gas-phase dissociative electron attachment e⁻ + Mg(iPr)Cl → MgCl⁻ + iPr / PBE0-D3(BJ)//ωB97X-D3(BJ) (remark: not checked against measurements) / thermochemical threshold E_th(0 K) 0.48 eV
OH-terminated amorphous SiO₂ (4.1 OH nm⁻²), inhibitor layer of dichlorodimethylsilane (bound by SiMe2Cl2 + H* → SiC2H6Cl* + HCl), 1.45 nm² supercell / rev-vdW-DF2//r2SCAN+rVV10 (remark: r2SCAN+rVV10 missed its lab check on layers' densities and losses; one patch of a glass that a learned potential made; the slab has a lower form; this layer may not form) / θ_sat, until sites run out or further molecules gain over 0.7 eV less than the first 2.8 molecules per nm²
OH-terminated amorphous TiO₂ (4.1 OH nm⁻²), bis(cyclopentadienyl)dihydridomolybdenum adsorbed, 1.46 nm² surface unit cell, gas-phase pressure of 10 Pa / transition-state theory on optB88-vdW//r2SCAN+rVV10 (remark: not checked against measurements; one patch of a glass that a learned potential made) / lg θ_eq for molecular adsorption at 250 °C, with no reactions considered -0.2
dimer-reconstructed Si(100)-(2×1) surface with each dimer atom capped by one H, etch step (*Ge)2(*SiH)SiH + H(g) → (*Ge)(*SiH)SiH2 + *Ge• (H• breaking the Si-Ge back bond, from the Si side; Ge in place of two of the site's Si neighbours), 1.18 nm² surface cell / RPBE//r2SCAN+rVV10 (remark: not checked against measurements) / reaction energy from the separated reactants to the product -1.08 eV
bare cubic TaN(100), distorted, reacted SiH3(NiPr2) (split into C6H16NSi (on N and Ta) and H (on Ta)), coverage 0.65 per nm² / r2SCAN on r2SCAN+rVV10 geometries (remark: the thin slab distorts; the surface is metastable, as it has a lower form; other products may be lower) / work function (WF) of the surface with the adsorbed species 3.10 eV
Ta- and N-doped o-ZrO₂ (Pca2₁), Ta on 12.5% of cation sites and N on 6.25% of anion sites, cell and ions relaxed to zero stress, single Zr₂₈Ta₄O₆₀N₄ SQS cell / LDA (remark: not checked against measurements) / Hill bulk modulus, B_H 233 GPa / shear modulus (Voigt–Reuss–Hill average) 112 GPa
monoclinic P21/c ZrO₂ with 6.25% cation-site Ga doping and 1.56% of O sites vacant for charge compensation, Zr₃₀Ga₂O₆₃ SQS supercell, one configuration, matched to the polar phase's (001) plane at -2% biaxial strain, own lowest-energy orientation / r2SCAN+rVV10 / effective coordination number of gallium 5.3 / average bond length of Ga 1.983 Å / effective coordination number of zirconium 6.5 / average bond length of Zr 2.119 Å / effective coordination number of oxygen 3.3 / average bond length of O 2.111 Å
Ge [Fd-3m, No. 227], 1/2[1-10](111) slip, glide-set plane / PBEsol on r2SCAN geometries (remark: not checked against measurements) / unstable stacking-fault energy, also relaxed sideways 1482 mJ/m²
a single Ti adatom on Ni(111) / RPBE (remark: the same calculation in r2SCAN+rVV10 missed its lab check on barriers) / E_a for hopping along the fast-diffusion direction 0.119 eV
aqueous cleavage of the Hf-O bond of HfF3-OSi(OH)3 (a cluster model of a silicate of Hf) by water, 3 extra explicit H2O, pure water, hydrolysis reaction / ωB97M-V/C-PCM//B3LYP-D4 (remark: this method missed its lab check; includes the metal's uptake of water; the metal may hold too few waters; forms with a further bridge, which can be much lower, were left out) / reactant-complex free energy at 25 °C, referenced to the free reactants -129.3 kJ/mol / ΔG of the product complex vs. separated reactants (25 °C) -91.3 kJ/mol
extra O atom at an interstitial site near the amorphous SiO₂/amorphous InGaZnO₄ interface, site 6.2 Å into a-InGaZnO₄ as measured from interface 2, bonding partners 1 In + 1 O + 1 Zn and 2 Ga + 1 In + 1 Zn in charge states +2 and -2, respectively / HSE (remark: one site in one model; a metastable level; includes a wider rearrangement of the stack; not converged with the cell's size; its depth differs with its charge; this method missed its lab check) / thermodynamic charge-state transition energy (-1/-2) measured from the valence band top of amorphous InGaZnO₄ 1.44 eV / separation between the amorphous InGaZnO₄ conduction-band edge and the -1/-2 trap level, E_C − E_t 1.18 eV / thermodynamic charge-state transition energy (-1/-2) measured from the valence band top of amorphous SiO₂ 2.62 eV / separation between the amorphous SiO₂ conduction-band edge and the -1/-2 trap level, E_C − E_t 4.85 eV
gaseous SiH2, name: silylene / binary-encounter-Bethe (BEB) theory on Hartree-Fock orbitals with an ωB97M-V threshold (remark: not checked against measurements) / total electron impact ionisation cross-section at 70 eV 4.74 Å² / total electron impact ionisation cross-section at 100 eV 4.28 Å² / total electron impact ionisation cross-section at 200 eV 3.04 Å² / total electron impact ionisation cross-section at 500 eV 1.64 Å² / total electron impact ionisation cross-section at 1000 eV 0.962 Å²
gas-phase reaction MoOCl4 + Si(NH2)(OSiH3)3 → Mo(NHSi(OSiH3)3)(OH)Cl4, second reactant: a molecular model of an amino group on oxide; surface modeled: silicon oxynitride / ωB97X-D3(BJ) (ωB97X-V for some structures) / ΔS‡ (298 K, 1 bar, singlet path, vs. separated reactants) -203.6 J/(mol K) / ZPE contribution to ΔH‡ relative to the separated reactants on the singlet surface -5.2 kJ/mol
gaseous VO(OiPr)2, name: diisopropoxooxovanadium / binary-encounter-Bethe (BEB) theory on Hartree-Fock orbitals with an ωB97M-V threshold (remark: not checked against measurements; Hartree-Fock's electronic state may differ from DFT's) / total electron impact ionisation cross-section at 10 eV 0.107 Å² / total electron impact ionisation cross-section at 12 eV 0.252 Å² / total electron impact ionisation cross-section at 15 eV 1.49 Å² / total electron impact ionisation cross-section at 20 eV 5.94 Å² / total electron impact ionisation cross-section at 30 eV 13.2 Å² / total electron impact ionisation cross-section at 50 eV 20.0 Å²
the gas-phase ion-pair formation e⁻ + ZrCl(OH)2 → ZrCl(OH)⁺ + OH⁻ + e⁻ / CCSD(T)//ωB97X-D3(BJ) (remark: not checked against measurements) / thermochemical threshold E_th(0 K) 10.71 eV
a-Al₃O₃N, reaction Al-N + H2O → Al-OH + H-N of one molecule with one Al-N bond, at a representative 1.89 Å Al–N bond, with the attacked Al coordinated by 2 O and 2 N, and the leaving N by 4 Al at 95°, 105° and 127° to that bond / r2SCAN on r2SCAN+rVV10 geometries (remark: the same calculation in r2SCAN+rVV10 missed its lab check on reaction energies; a learned potential made the glass; other bonds change too; the search is unsure in glasses with a metal; the molecule falls apart with no barrier; the attacked bond doesn't fully break) / Δ_rE relative to the infinitely separated molecule and glass, negative if exoergic 0.71 eV
bare Ru(0001), reaction [C5H6O2]H* + HfCp(NMe2)3 → [C5H6O2]Hf(C5H5)(NMe2)2* + HNMe2 (HfCp(NMe2)3 = (cyclopentadienyl)tris(dimethylamido)hafnium) at a full inhibitor layer of acetylacetone (enol) (bound by Hacac → C5H7O2* + ½ H2; 2.5 per nm²), 1.57 nm² cell, gas at 10 Pa / transition-state theory on optB88-vdW//r2SCAN+rVV10 (remark: not checked against measurements; with estimated vibrations) / Arrhenius E_a of the reaction from the adsorbed state at 250 °C 0.67 eV / log10 of the forward rate constant from the adsorbed state (s⁻¹) at 250 °C 1.9 / decadic logarithm of the reverse reaction rate constant, k in s⁻¹, at 250 °C 4.2 / log10 of the reaction probability per surface collision at 250 °C -6.7
WO₃(001) (monoclinic, clean surface), ordered monolayer of the phosphonic acid C18H39O3P (R-PO(OH)2 → RPO3H* + H*, R = octadecyl, H* on a surface anion), 2-molecule cell, 3.69 molecules/nm² / rev-vdW-DF2 (remark: not checked against measurements; protons moved, so the layer isn't quite the equation's product) / per-molecule reaction energy ΔE_r (from the uncoated surface and gaseous reactant, ΔE_r < 0 favorable) -3.34 eV / areal reaction energy ΔE/A (uncoated surface and gas as reference, ΔE < 0 favorable) -12.3 eV/nm²
gas-phase ion-pair formation e⁻ + SeH(NHMe) → Se(NHMe)⁺ + H⁻ + e⁻ / CCSD(T)//ωB97X-D3(BJ) (remark: not checked against measurements) / thermochemical threshold E_th(0 K) 10.03 eV
HfCl₄ on an a-Si₃N₄ slab with 4.3 F and 4.3 NH groups per nm², molecular adsorption, coverage 0.86 nm⁻² / CCSD(T)-corrected RPA+rSE//r2SCAN+rVV10 (remark: not checked against measurements; one small patch, and a learned potential made the glass; the surface is metastable, as it has a lower form) / adsorbate binding energy E_b (more negative = stronger binding) -0.97 eV
Mo (single atom) / free-standing pristine 1L 1T-HfSe₂, at the site where it adsorbs / r2SCAN+rVV10 / q_Bader(Mo) 0.46 e / Hirshfeld atomic spin moment, Mo 0.00 Bohr magnetons / total magnetisation 0 Bohr magnetons / shortest Mo–Se distance d_min 2.43 Å / shortest Mo–Hf distance d_min 2.93 Å
amorphous In-Ga-Zn-O (In:Ga:Zn = 3:1:1), O atom (bonded to 2 In and 1 Ga; to 3 In and 1 Ga without the defect; 3.28 Å from the defect) at interstitial H (charge -1; as a hydroxyl; nearest metals In at 2.7 Å, In at 2.7 Å, In at 2.9 Å, In at 3.0 Å and Ga at 3.0 Å) / r²SCAN (remark: not checked against measurements; a learned potential made the glass; metals trap two of the electrons, and in HSE06 such forms are almost never as stable as charge +1; without the cell's charged background, about 0.2 eV higher per unit of positive charge; with the core hole its sign may differ) / initial-state oxygen 1s core-electron binding energy minus its mean value in the film without defects 0.34 eV / defect-induced initial-state shift in the O 1s binding energy of the same atom -0.43 eV
rock-salt-structured MgO with Mg-site Be substitution (1 in 16 f.u.), monodomain R3m phase under (111) epitaxial strain of 0%, referred to pseudocubic axes a ≤ b ≤ c, fixed-strain response at 0 K / LDA (remark: not checked against measurements; r2SCAN+rVV10 misses the rise in permittivity seen in real (Be,Mg)O films) / relative permittivity normal to the film between −1 and +1 MV/cm 9.77 / induced polarization along the film normal at E = 1 MV/cm 0.78 μC/cm2 / stored energy density U (E = 1 MV/cm, out of plane) 0.39 J/cm³
gaseous SiBrI, name: bromoiodosilylene / PBE0-D3(BJ)//ωB97X-D3(BJ) / vertical IE 9.11 eV / first adiabatic ionization energy 8.82 eV
isolated Cu⁰–Os⁰ atom pair, spin treatment: unrestricted, state: lowest found / scalar-relativistic r2SCAN / ⟨S^2⟩ at 0.35 Å separation 0.76 / ⟨S^2⟩ at 0.4 Å separation 0.76 / ⟨S^2⟩ at 0.45 Å separation 0.76 / ⟨S^2⟩ at 0.5 Å separation 0.76 / ⟨S^2⟩ at 0.6 Å separation 1.17 / ⟨S^2⟩ at 0.7 Å separation 0.78
gas-phase reaction SbH2(OMe) → SbH3 + HCHO / r2SCAN-D4//PBE0-D3(BJ) (remark: not checked against measurements) / reaction enthalpy at 298 K 93.3 kJ/mol
amorphous Al₂O₃ with a surface OH density of 7.2 nm⁻², Cl atom (bonded to Zr, and to Al of the surface) of intact adsorbed ZrCl4, surface coverage 0.90 nm⁻² / HSE06 ΔSCF on r2SCAN+rVV10 geometries (remark: its lab check passed, but had no case like this; one small patch, and a learned potential made the glass; the surface is metastable, as it has a lower form; a bond of the surface opens) / Cl 2p3/2 BE (vs. E_vac of the adsorbate-free surface, one-point calibration to experiment) 203.67 eV
MgF₂(110) slab, ligand transfer F* + Si(CH3)4 → CH3* + SiF(CH3)3, which hands CH3 to a top Mg atom (originally bonded to 5 F), 1.58 nm² surface cell / rev-vdW-DF2//r2SCAN+rVV10 (remark: r2SCAN+rVV10 missed its lab check on barriers) / energy barrier from the adsorbed state 2.44 eV / energy of the TS referenced to the separated reactants 1.70 eV / reverse barrier from the adsorbed products 0.65 eV / overall activation barrier including product desorption (maximum energy increase from any state to a subsequent one) 2.44 eV
sinoite (Si₂N₂O), Sn-for-Si substitution (Sn_Si), spin state with total moment 0 μB for defect charge 0 and 1 μB for defect charge -1 / DD-r2SCAN (remark: one charge is never the lowest (negative U); one vibration describes it poorly; such barriers missed their lab check, and real ones can be far lower) / classical electron trapping barrier from configuration-coordinate potential energy curves, defect charge 0 before capture 0.04 eV / Marcus barrier height for electron trapping at the defect with charge 0 0.00 eV / nonradiative hole capture barrier in the Marcus approximation, charge state -1 before capture 2.37 eV
polar orthorhombic (Pca21) ZrO2 with Gd on 6.25% of the cation sites, Ti on 3.12% of the cation sites and compensating vacancies on 1.56% of the O sites, stress-free, one quasi-random Zr29Gd2TiO63 cell / r2SCAN+rVV10 (remark: not checked against measurements; uncertain, as one strain is very soft) / Hill bulk modulus, B_H 204 GPa / shear modulus (Voigt–Reuss–Hill average) 97 GPa
gaseous CHF2Br, name: bromodifluoromethane / PBE0-D3(BJ)//ωB97X-D3(BJ) (remark: not checked against measurements) / EA (adiabatic, anion made up of loosely associated fragments) 0.87 eV
the first transition state in the aqueous cleavage of the Si-F bond of Si(OSiH3)3-F (a cluster model of fluorinated SiO2) by water (helped by NH4⁺), 3 further explicit waters, etchant at 1 mol/L, associative path; at this point: Si-O forms / B3LYP-D4/C-PCM / r(Si–F_leaving) 1.654 Å / imaginary frequency (absolute value) 114 cm^-1 / forming Si–O bond distance 2.279 Å / bond angle between the attacking and departing groups 178 deg